compound & space group & case & functional & remark & result \\
\hline
α-Al$_2$O$_3$ & R-3c & substitutional F on the O site paired with substitutional Zn on the Al site (FO–ZnAl), net charge 0 e & r2SCAN meta-GGA & such values missed their lab check, which had only other elements & initial-state Al 2p binding-energy shift from the perfect crystal (one atom 2.2 Å from the defect's centre) 0.34 eV; initial-state Al 2p binding-energy shift from the perfect crystal (one atom 2.3 Å from the defect's centre) 0.13 eV; initial-state Al 2p binding-energy shift from the perfect crystal (one atom 2.8 Å from the defect's centre) 0.38 eV \\
wurtzite AlN & P63mc & As on Al's site, charge -2 & r2SCAN meta-GGA & such values missed their lab check, which had only other elements & initial-state Al 2p binding-energy shift from the perfect crystal (one atom 3.3 Å from the defect's centre) -0.96 eV; initial-state Al 2p binding-energy shift from the perfect crystal (one atom 3.5 Å from the defect's centre) -1.30 eV; initial-state Al 2p binding-energy shift from the perfect crystal (one atom 3.6 Å from the defect's centre, the lower in value of 2 sorts there) -1.38 eV; initial-state Al 2p binding-energy shift from the perfect crystal (one atom 3.6 Å from the defect's centre, the higher in value of 2 sorts there) -1.29 eV; initial-state Al 2p binding-energy shift from the perfect crystal (one atom 4.6 Å from the defect's centre) -0.68 eV \\